Calculations on K2LiWSb3O12 in P312 with r²SCAN yield a magnetic moment of 0.00 μB/atom.
With r2SCAN+rVV10, we obtain for Pb2AcF7 in I4/mmm a magnetic moment of 0.00 μB/atom.
With HSE06 with spin-orbit coupling, we obtain for orthorhombic AgAuCl2 in Pccm, orthorhombic an E_g,dir − E_g (HSE06+SOC) of 0.06 eV and a HSE06 band gap reduction due to spin-orbit coupling of 0.08 eV.
With derived from perturbation theory for the dielectric response (r2SCAN), we obtain for ZrCl4 in C2/m a highest principal index of refraction of 2.02 and a largest principal Born effective charge of Zr of 5.36 e.
Calculations on orthorhombic InGa3AsP3 in Amm2, orthorhombic with HSE06 yield a calculated electronic band gap of 1.40 eV.
Calculations on monoclinic CuIn2S3I in Cm, monoclinic with r2SCAN with spin-orbit coupling yield a single-axis share of the spin texture at the conduction band minimum in r²SCAN of 63 %, a r2SCAN spin splitting at the conduction band minimum of 3 meV, a r²SCAN spin-splitting energy ΔE at the VBM of 1 meV, an α_R (CBM, r2SCAN) of 0.26 eV Å and a Rashba parameter at the VBM (r2SCAN) of 0.05 eV Å.
Calculations on Tl3TaO4 in P63/m with r2SCAN+rVV10 yield a magnetic moment of 0.00 μB/atom.
Calculations on RbInBr2 in P4/nmm with r2SCAN+rVV10 yield a magnetic moment of 0.00 μB/atom.